Calculated properties

compound, system, method, remark, result
Se-site CH substitutional in a freestanding trigonal-prismatic (2H) WSe2 monolayer, -, r²SCAN+rVV10, "a shallow level, mostly set by the cell's size; depends on the cell's size; such values missed their lab check", (−1/0) acceptor level above the valence band 0.43 eV; (−1/0) acceptor level below the conduction band 1.27 eV; (0/-1) charge transition level relative to the vacuum level -4.91 eV
the reaction Ru(C6H6)(chd)* → Ru(cyclo[CCHCHCHCHCH])(chd)* + H* on Ru(0001) precovered with 3.8 NH per nm², "1.59 nm² cell, chd: 1,3-cyclohexadiene", rev-vdW-DF2, -, "C–H distance in the transition state, breaking bond 1.54 Å; imaginary frequency of the transition state (magnitude, rigid slab) 746 1/cm; net adsorbate charge at the transition state from Bader analysis -0.26 e; ZPE correction to the forward barrier -0.13 eV"
"XeF2 adsorbed on fluorinated α-Al2O3(0001), with 15.3 bridging F per nm²", "coverage 0.73 per nm², intact", r²SCAN+rVV10, not checked against measurements, "E_slab+ads − E_slab − E_ads,free -0.27 eV"
gaseous GeCl2(NSi2H6), name: dichloro(disilylamido)germanium, ωB97M-V//ωB97X-D3(BJ), not checked against measurements, AIE 7.54 eV
clean Ir(111), "C atom (bonded to H and 2 C, and to Ir of the surface; C-C 1.44 to 1.45 Å, C-surface Ir 2.34 Å) of intact adsorbed CoCp2, areal coverage of 0.98 per square nanometer", RPBE ΔSCF on r²SCAN+rVV10 geometries, "not checked against measurements; partly dissociated, with a bond stretched by over 18%", C 1s BE shift from C with 4 bonded H neighbors in CH4 vapor (WF of the adsorbate-free surface added) -1.23 eV
fluorinated β-Ga2O3(010) with 11.6 F/nm², "reaction Ga* + 3 F* + Si(CH3)3(OCH3)(g) → Ga vacancy + GaF2(OCH3)(g) + SiF(CH3)3(g) at a top Ga atom (originally bonded to 3 F and 2 O), surface unit cell of 1.37 nm²", r²SCAN+rVV10, "this method missed its lab check on which materials etch; the surface is metastable, as it has a lower form", total reaction energy per atom removed 4.63 eV
"amorphous mixed oxide of indium, gallium and zinc in the atomic proportions 1:1:4", "O atom (of a hydroxyl; neighbours Zn at 2.01 Å (which has 4 O), Zn at 2.12 Å (4 O), In at 2.14 Å (5 O); H at 1.011 Å; 1.01 Å from the defect) at interstitial H (charge +1; as a hydroxyl; nearest metals Zn at 2.3 Å, Zn at 2.4 Å, Zn at 2.4 Å, In at 2.5 Å and Zn at 2.6 Å), 1 eV line broadening, absolute energy scale set by the measured peak of ZnO", LAK with a full core hole on r²SCAN geometries, not checked against measurements; a learned potential made the glass; includes a lasting rearrangement of the glass, O K-edge absorption cross section at the 1st of 2 peaks 1.59 Mb; O K-edge XAS peak cross-section (peak 2 of 2) 0.44 Mb
"NH2/NH-terminated β-Si3N4(0001) (6.0 NH2 nm⁻², 6.0 NH nm⁻²)", "reaction N-TaCl4* + NH3 → N-TaCl3(NH2)* + HCl (co-reactant's ligand exchange; following N-H* + TaCl5 → N-TaCl4* + HCl; the grafted Ta is bonded to one N of the surface; one surface proton has also moved), surface cell area 1.50 nm²", r²SCAN+rVV10, not checked against measurements; other bonds change too, "reaction energy ΔE, separated reactants → separated products 0.94 eV; reaction energy ΔE, separated reactants → adsorbed products (before desorption) 0.03 eV; desorption energy of the volatile product 0.91 eV"